DFT results

[DFT-r2SCAN] Ti6GaAl in #187: mean Bader basin volume (Ti) = 14.4 Å³, mean Bader basin volume (Ga) = 22.6 Å³, mean Bader basin volume (Al) = 22.0 Å³
[DFT-r2SCAN] Ca3NTe in #221: mean Bader basin volume (Ca) = 14.6 Å³, mean Bader basin volume (N) = 20.1 Å³, mean Bader basin volume (Te) = 50.0 Å³
[r²SCAN+U] MgCoFe2Ti3(PO4)6 in #1: mean Bader basin volume (Mg) = 5.5 Å³, mean Bader basin volume (Co) = 9.6 Å³, mean Bader basin volume (Fe) = 10.7 Å³, mean Bader basin volume (Ti) = 7.7 Å³, mean Bader basin volume (P) = 2.8 Å³, mean Bader basin volume (O) = 15.3 Å³
[r²SCAN+rVV10] magnesium indium telluride in #166: mean Bader basin volume (Mg) = 6.6 Å³, mean Bader basin volume (In) = 24.7 Å³, mean Bader basin volume (Te) = 45.7 Å³